According to r2SCAN on r2SCAN+rVV10 geometries, a Sn atom (bonded to 4 Cl, and to N of the surface) of intact adsorbed SnCl4 on β-Si3N4(0001) with 6.0 NH2 and 6.0 NH per nm² (coverage 0.67 per nm²) has a ground-state Bader charge of Sn of 2.10 e.
According to r2SCAN+rVV10, hydroxylated α-Al<sub>2</sub>O<sub>3</sub>(0001) with 15.3 bridge-bonded OH per nm², in which 5.1 OH per nm² have been substituted by Br (1.37 nm² cell) (remark: a rebuilt layer, which a real surface needn't reach) has a vacuum-level shift ΔE<sub>vac</sub> from the unmodified surface, with the slab-interior potential as reference of 3.77 eV.